α-cristobalite SiO2(101) slab bearing 4.9 single silanols (≡Si-OH) per square nanometer of surface, band of the C-C stretch of CH2 bonded to two C (mixed with the bend of CH bonded to two C and Ru; one mode per cell) at the reacting site after the step Ru(chd)(CO)3 → Ru(chd)(CO)2* + CO (chd = 1,3-cyclohexadiene), supercell cross-section 1.6 nm²; r²SCAN+rVV10 (remark: such values missed their lab check in r2SCAN+rVV10; the product may have lower forms); harmonic frequency 851 1/cm